Calculated properties

hcp Ag, Sb_Ag defect, 2.08% Sb by DFT-PBEsol → near-Fermi-level density of states (DOS, window half-width ≈ 0.4 eV) 0.272 states/eV per atom